When B3 aluminium phosphide (-1.6% isotropic strain within the (001) plane) is calculated with PBEsol+D3(BJ), the lowest optical phonon frequency at Γ (imaginary shown as negative) is 452.0 cm-1.
When YAl2GaO6 in R3 is calculated with SevenNet-l3i5 (machine-learned potential), the atomic volume is 10.4 Å3/atom.
We ran PBEsol on Sc2Ga5InN8 in P-42m and found that its calculated Eg^dir is 2.044 eV.
When Sn2GeC in I212121 (+1.2% biaxial strain in the (001) plane) is calculated with PET-OMAD-S (machine-learned potential), the atomic volume is 21.1 Å3/atom.
We ran GFN1-xTB (tight binding) on W2S3Se in P3m1 and found that its atomic volume is 17.4 Å3/atom.
We ran SevenNet-l3i5 (machine-learned potential) on Pb2Cs2ClBr5 in Fmm2 and found that its B0 is 17 GPa.
When PbB2GeO6 in R-3 is calculated with r2SCAN (remark: doubtful: it includes the strain energy of another functional's geometry), the formation energy from the elements is -2.16 eV/atom.
We ran PBE on Sn3NiFeEr in I4/mmm and found that its atomic volume is 21.3 Å3/atom.